At the r2SCAN meta-GGA level, Cu₃LaSi [Cmcm] shows an interband ε2 (0.5 eV) of 73, an interband ε2 (0.75 eV) of 49, an interband ε2 (1 eV) of 41, an interband ε2 (1.25 eV) of 33, an interband ε2 (1.5 eV) of 25 and an interband ε2 (2 eV) of 11.
According to r2SCAN meta-GGA, ZrCo2Ga3 [P6/mmm] has an interband ε2 (0.5 eV) of 65, an interband ε2 (0.75 eV) of 38, an interband ε2 (1 eV) of 30, an interband ε2 (1.25 eV) of 28, an interband ε2 (1.5 eV) of 28 and an interband ε2 (2 eV) of 17.
At the r2SCAN meta-GGA level, Ir₂NiLa [R3̄m] shows an interband ε2 (0.5 eV) of 77, an interband ε2 (0.75 eV) of 61, an interband ε2 (1 eV) of 58, an interband ε2 (1.25 eV) of 54, an interband ε2 (1.5 eV) of 46 and an interband ε2 (2 eV) of 31.
At the r2SCAN meta-GGA level, SrAgIn3 [Cmcm] shows an interband ε2 (0.5 eV) of 54, an interband ε2 (0.75 eV) of 39, an interband ε2 (1 eV) of 25, an interband ε2 (1.25 eV) of 23, an interband ε2 (1.5 eV) of 18 and an interband ε2 (2 eV) of 16.
According to r2SCAN meta-GGA, Ga₅Ru₂Sr [Immm] has an interband ε2 (0.5 eV) of 66, an interband ε2 (0.75 eV) of 46, an interband ε2 (1 eV) of 38, an interband ε2 (1.25 eV) of 27, an interband ε2 (1.5 eV) of 21 and an interband ε2 (2 eV) of 15.
At the r2SCAN meta-GGA level, Ga₂Ti [Cmmm] shows an interband ε2 (3 eV) of 16 and an interband ε2 (5 eV) of 19.
According to r2SCAN+rVV10, In₄Cu₃Ba₈N₅ [Immm] has an interband ε2 (0.5 eV) of 10, an interband ε2 (0.75 eV) of 5.0, an interband ε2 (1 eV) of 5.8, an interband ε2 (1.25 eV) of 8.5, an interband ε2 (1.5 eV) of 11 and an interband ε2 (2 eV) of 10.
According to r2SCAN meta-GGA, Bi₂Au₉Ba [R3̄m] has an interband ε2 (0.5 eV) of 64, an interband ε2 (0.75 eV) of 50, an interband ε2 (1 eV) of 37, an interband ε2 (1.25 eV) of 29, an interband ε2 (1.5 eV) of 23 and an interband ε2 (2 eV) of 21.